{"compound": "aqueous-phase Si–H bond scission by H2O with HF assistance in the Si model cluster SiH(SiH3)2-H", "system": "3 added explicit waters, c(etchant) = 1 mol/L, along the associative path", "method": "PBE0-D3(BJ)/SMD//B3LYP-D4", "remark": "this method missed its lab check; the change with temperature is unreliable", "log10 of the Eyring rate per bond in s⁻¹ (80 °C, 1 mol/L of etchant)": -7.6}
{"compound": "aqueous Ge–S oxidation reaction between H2O2 and the GeH2(OH)–SGeH3 molecular cluster model of GeS2", "system": "stepwise oxidative pathway, 1 M etchant, 3 added explicit waters", "method": "LC-ωPBE-D3(BJ)/SMD//B3LYP-D4", "remark": "this method missed its lab check; the change with temperature is unreliable; leaves out a competing branch in which the oxidant splits; B3LYP-D4 and ωB97M-V disagree, so the saddle may be misplaced", "log10 of the Eyring rate per bond in s⁻¹ (80 °C, 1 mol/L of etchant)": -17.1}
{"compound": "Ge-O hydrolysis step in acidic wet etching of GeO2 (modeled by the Ge(OH)3-OGe(OH)3 cluster) with aqueous H3O⁺", "system": "3 added explicit waters, c(etchant) = 1 mol/L, along the associative path", "method": "ωB97M-V/C-PCM//B3LYP-D4", "remark": "this method missed its lab check; the change with temperature is unreliable; probably too high, as the hydronium must stay beside the bond", "log10 of the Eyring rate per bond in s⁻¹ (80 °C, 1 mol/L of etchant)": 1.0, "log10 of the Eyring rate per bond in s⁻¹ (160 °C, 1 mol/L of etchant)": 0.9}
{"compound": "hydrolytic Si–N scission mediated by aqueous H3PO4 in a Si(NHSiH3)2(OH)-NHSiH3 cluster representing silicon nitride", "system": "3 added explicit waters, c(etchant) = 1 mol/L, along the associative path", "method": "PBE0-D3(BJ)/SMD//B3LYP-D4", "remark": "this method missed its lab check; the change with temperature is unreliable; ωB97M-V's Si-N barriers are far below those from measured etch rates", "log10 of the Eyring rate per bond in s⁻¹ (80 °C, 1 mol/L of etchant)": 2.6, "log10 of the Eyring rate per bond in s⁻¹ (160 °C, 1 mol/L of etchant)": 2.3}
{"compound": "the aqueous cleavage of the Ge-Si bond of Ge(SiH3)(OH)2-SiH3 (a cluster model of SiGe) by HF2⁻", "system": "3 further explicit waters, etchant at 1 mol/L, associative path", "method": "ωB97M-V/C-PCM//B3LYP-D4", "remark": "this method missed its lab check; the change with temperature is unreliable; ωB97M-V's barriers for Ge and SiGe are far above those from measured etch rates", "log10 of the Eyring rate per bond in s⁻¹ (80 °C, 1 mol/L of etchant)": -7.7}
{"compound": "the aqueous cleavage of the Si-Sb bond of SiH2(OH)-SbH2 (a cluster model of antimony-doped silicon) by OH⁻", "system": "3 further explicit waters, etchant at 1 mol/L, associative path", "method": "r2SCAN-D4/SMD//B3LYP-D4", "remark": "this method missed its lab check; the change with temperature is unreliable", "log10 of the Eyring rate per bond in s⁻¹ (80 °C, 1 mol/L of etchant)": 4.7}
{"compound": "Si–Br cleavage reaction of SiH3-Br with HF2⁻ in water", "system": "3 added explicit waters, c(etchant) = 1 mol/L, along the associative path", "method": "PBE0-D3(BJ)/SMD//B3LYP-D4", "remark": "this method missed its lab check; the change with temperature is unreliable; rough, as its top isn't a saddle", "log10 of the Eyring rate per bond in s⁻¹ (80 °C, 1 mol/L of etchant)": 7.4}
{"compound": "aqueous cleavage of the Si-O bond of Si(CH=CH2)(OH)2-OSiH3 (a cluster model of a low-k film or a silane's monolayer) by H3PO4", "system": "3 added explicit waters, c(etchant) = 1 mol/L, along the associative path", "method": "PBE0-D3(BJ)/SMD//B3LYP-D4", "remark": "this method missed its lab check; the change with temperature is unreliable", "log10 of the Eyring rate per bond in s⁻¹ (80 °C, 1 mol/L of etchant)": -0.7, "log10 of the Eyring rate per bond in s⁻¹ (160 °C, 1 mol/L of etchant)": -0.4}
{"compound": "wet-etch step in which HF and H3O⁺ in water jointly break the Si-O bond of the SiO2 cluster model SiF3-OSi(OSiH3)3", "system": "3 additional explicit water molecules, 1 M preassociated etchant, associative pathway", "method": "PBE0-D3(BJ)/SMD//B3LYP-D4", "remark": "this method missed its lab check; the change with temperature is unreliable", "log10 of the Eyring rate per bond in s⁻¹ (80 °C, 1 mol/L of preassociated etchant)": 2.3}
{"compound": "Al–N bond cleavage in [Al(OH)3–NH2]⁻ (a cluster model of AlN in alkaline solution) by aqueous HF2⁻", "system": "3 additional explicit water molecules, 1 M etchant, pathway in which the metal first binds the incoming group", "method": "DLPNO-CCSD(T)/CBS//B3LYP-D4 plus ωB97M-V/SMD solvation", "remark": "this method missed its lab check; the change with temperature is unreliable; continuum solvation is poor at so high a charge; the metal has fewer neighbors than in many solids, so may react far more easily than its film; the metal may hold too few waters; ωB97M-V's barriers on metals are below measured ones", "log10 of the Eyring rate per bond in s⁻¹ (80 °C, 1 mol/L of etchant)": 10.6}
{"compound": "the aqueous oxidation of the Ge-Si bond of Ge(OH)2F-SiH3 (a cluster model of SiGe) by peracetic acid", "system": "3 further explicit waters, etchant at 1 mol/L, multistep oxidation", "method": "r2SCAN-D4/SMD//B3LYP-D4", "remark": "this method missed its lab check; the change with temperature is unreliable; a lower path may exist; ωB97M-V's barriers for Ge and SiGe are far above those from measured etch rates", "log10 of the Eyring rate per bond in s⁻¹ (80 °C, 1 mol/L of etchant)": 1.6}
{"compound": "breaking of the silicon-silicon bond in Si(SiH3)2(OH)-SiH3 (a molecular model of silicon) by HF under aqueous conditions", "system": "4 added explicit waters, c(etchant) = 1 mol/L, along the associative path", "method": "ωB97M-V/C-PCM//B3LYP-D4", "remark": "this method missed its lab check; the change with temperature is unreliable", "log10 of the Eyring rate per bond in s⁻¹ (80 °C, 1 mol/L of etchant)": -4.1}
{"compound": "acidic hydrolysis of the SiC or SiCO cluster model Si(OH)3-CH2SiH3 at its Si–C bond by H3O⁺ in the aqueous phase", "system": "1 further explicit water, etchant at 1 mol/L, dissociative path", "method": "PBE0-D3(BJ)/SMD//B3LYP-D4", "remark": "this method missed its lab check; the change with temperature is unreliable; with so few waters the separated reactants lie too high, so the etchant seems too reactive", "log10 of the Eyring rate per bond in s⁻¹ (80 °C, 1 mol/L of etchant)": -9.6, "log10 of the Eyring rate per bond in s⁻¹ (160 °C, 1 mol/L of etchant)": -6.9}
{"compound": "aqueous cleavage of the Si-O bond of Si(CH3)3-OSi(OH)3 (a cluster model of a silylated oxide or low-k film) by HO2⁻ (keeping its O-O bond)", "system": "3 added explicit waters, c(etchant) = 1 mol/L, along the associative path", "method": "ωB97M-V/C-PCM//B3LYP-D4", "remark": "this method missed its lab check; the change with temperature is unreliable", "log10 of the Eyring rate per bond in s⁻¹ (80 °C, 1 mol/L of etchant)": 1.4}
{"compound": "acidic hydrolysis of SiH3-F with H3O⁺ in aqueous solution (Si–F bond scission)", "system": "3 added explicit waters, c(etchant) = 1 mol/L, along the associative path", "method": "DLPNO-CCSD(T)/CBS//B3LYP-D4 plus ωB97M-V/SMD solvation", "remark": "this method missed its lab check; the change with temperature is unreliable; probably too high, as the hydronium must stay beside the bond", "log10 of the Eyring rate per bond in s⁻¹ (80 °C, 1 mol/L of etchant)": -0.2, "log10 of the Eyring rate per bond in s⁻¹ (160 °C, 1 mol/L of etchant)": 0.9}
{"compound": "zirconium silicate model compound Si(OH)3-OZr(OH)3 undergoing neutral Si–O hydrolysis in aqueous medium", "system": "associative pathway in pure water, 3 extra explicit H2O", "method": "r2SCAN-D4/SMD//B3LYP-D4", "remark": "this method missed its lab check; the change with temperature is unreliable; the metal has fewer neighbors than in many solids, so may react far more easily than its film; the metal may hold too few waters; forms with a further bridge, which can be much lower, were left out", "log10 of the Eyring rate per bond in s⁻¹ (80 °C, in pure water)": 2.0, "log10 of the Eyring rate per bond in s⁻¹ (160 °C, in pure water)": 3.7}
{"compound": "the aqueous cleavage of the Si-H bond of SiH(SiH3)2-H (a cluster model of silicon) by HF with HCl", "system": "3 further explicit waters, etchant at 1 mol/L, its parts already together, direct path with no adduct", "method": "PBE0-D3(BJ)/SMD//B3LYP-D4", "remark": "this method missed its lab check; the change with temperature is unreliable", "log10 of the Eyring rate per bond in s⁻¹ (80 °C, 1 mol/L of preassociated etchant)": -2.3}
{"compound": "aqueous cleavage of the Si-O bond of Si(OH)2-O in the ring Si(OH)2O(SiH2O)3 (a cluster model of SiO2) by water", "system": "associative pathway in pure water, 3 extra explicit H2O", "method": "LC-ωPBE-D3(BJ)/SMD//B3LYP-D4", "remark": "this method missed its lab check; the change with temperature is unreliable", "log10 of the Eyring rate per bond in s⁻¹ (80 °C, in pure water)": -1.2, "log10 of the Eyring rate per bond in s⁻¹ (160 °C, in pure water)": -0.5}
{"compound": "aqueous Si-Si bond oxidation reaction Si(OH)3-SiH3 + HOCl (cluster model of silicon)", "system": "microsolvated by 3 additional waters, 1 mol/L etchant, concerted oxidation", "method": "PBE0-D3(BJ)/SMD//B3LYP-D4", "remark": "this method missed its lab check; the change with temperature is unreliable", "log10 of the Eyring rate per bond in s⁻¹ (80 °C, 1 mol/L of etchant)": 0.7}
{"compound": "wet-etch step in which aqueous F⁻ together with NH4⁺ breaks the Si-Ge bond of SiH2(GeH3)-GeH3 (cluster model for SiGe)", "system": "adduct-free direct pathway, 1 M etchant as a preformed complex, 3 added explicit waters", "method": "PBE0-D3(BJ)/SMD//B3LYP-D4", "remark": "this method missed its lab check; the change with temperature is unreliable; rough, as its top isn't a saddle; a lower path may exist; ωB97M-V's barriers for Ge and SiGe are far above those from measured etch rates", "log10 of the Eyring rate per bond in s⁻¹ (80 °C, 1 mol/L of preassociated etchant)": -4.0}
{"compound": "Si-N cleavage reaction in the SiN_x wet etch by aqueous H3PO4 (model cluster Si(NH2)3-NHSi(OH)3)", "system": "3 added explicit waters, c(etchant) = 1 mol/L, along the associative path", "method": "PBE0-D3(BJ)/SMD//B3LYP-D4", "remark": "this method missed its lab check; the change with temperature is unreliable; probably overstates the barrier, as another protonated group would leave first; ωB97M-V's Si-N barriers are far below those from measured etch rates", "log10 of the Eyring rate per bond in s⁻¹ (80 °C, 1 mol/L of etchant)": 5.9, "log10 of the Eyring rate per bond in s⁻¹ (160 °C, 1 mol/L of etchant)": 6.9}
{"compound": "hydrolytic cleavage of the Si–N bond of SiF2-NH in the cyclic silicon nitride cluster SiF2NH(SiH2NH)2 by aqueous acid (H3O⁺)", "system": "3 added explicit waters, c(etchant) = 1 mol/L, along the associative path", "method": "LC-ωPBE-D3(BJ)/SMD//B3LYP-D4", "remark": "this method missed its lab check; the change with temperature is unreliable; ωB97M-V's Si-N barriers are far below those from measured etch rates", "log10 of the Eyring rate per bond in s⁻¹ (80 °C, 1 mol/L of etchant)": 2.3, "log10 of the Eyring rate per bond in s⁻¹ (160 °C, 1 mol/L of etchant)": 2.5}
{"compound": "Si-H cleavage reaction between F⁻(aq) and the SiH(GeH3)F-H cluster model of SiGe", "system": "3 added explicit waters, c(etchant) = 1 mol/L, along the associative path", "method": "PBE0-D3(BJ)/SMD//B3LYP-D4", "remark": "this method missed its lab check; the change with temperature is unreliable", "log10 of the Eyring rate per bond in s⁻¹ (80 °C, 1 mol/L of etchant)": -1.8}
{"compound": "reaction in water of the HF2⁻ anion with the silicon nitride model compound Si(NH2)2F-NHSiH3 to break the Si–N bond", "system": "3 added explicit waters, c(etchant) = 1 mol/L, along the associative path", "method": "r2SCAN-D4/SMD//B3LYP-D4", "remark": "this method missed its lab check; the change with temperature is unreliable; probably overstates the barrier, as another protonated group would leave first; another path, with a much lower barrier, may be taken instead; ωB97M-V's Si-N barriers are far below those from measured etch rates", "log10 of the Eyring rate per bond in s⁻¹ (80 °C, 1 mol/L of etchant)": 4.9}